First-principles data

Q: What does HSE06 give for ruthenium at the gallium position (Ru_Ga) in gallium nitride (charge -1, spin 2, about Cs symmetry, nucleus: Ga with 4 N at 1.95 Å, 5.22 Å from the atom with the most spin) (remark: the ground state is unsure; the isotropic part lacks core polarization)?
A: The ⁶⁹Ga principal hyperfine coupling constant (smallest in magnitude) is 4.55 MHz, the ⁶⁹Ga principal hyperfine coupling constant (second largest in magnitude) is 4.56 MHz and the ⁶⁹Ga principal hyperfine coupling constant (largest in magnitude) is 5.70 MHz.

Task: estimate the HSE06 result for gold at the gallium position (Au_Ga) in gallium arsenide (charge 0, spin 1, about C3v symmetry, nucleus: Ga with 4 As at 2.43 to 2.45 Å, 4.12 Å from the atom with the most spin, mean of 3 alike) (remark: the ground state is unsure; sensitive to the k-mesh; rough, as it's sensitive to the k-mesh; the isotropic part lacks core polarization).
Answer: ⁶⁹Ga principal hyperfine coupling constant (smallest in magnitude) -18.1 MHz, ⁶⁹Ga principal hyperfine coupling constant (second largest in magnitude) -18.1 MHz and ⁶⁹Ga principal hyperfine coupling constant (largest in magnitude) -19.1 MHz

Task: estimate the HSE06 result for a pair made of carbon at the oxygen position and magnesium at the gallium position (C_O–Mg_Ga) in monoclinic gallium oxide (charge 0, spin 1/2, on the O site with 3 Ga at a mean 1.91 Å and the Ga site with 6 O at a mean 2.00 Å, about C1 symmetry, nucleus: Ga with 6 O at 1.89 to 2.09 Å, 4.47 Å from the atom with the most spin) (remark: the isotropic part lacks core polarization).
Answer: ⁶⁹Ga principal hyperfine coupling constant (smallest in magnitude) 16.9 MHz, ⁶⁹Ga principal hyperfine coupling constant (second largest in magnitude) 17.0 MHz and ⁶⁹Ga principal hyperfine coupling constant (largest in magnitude) 20.5 MHz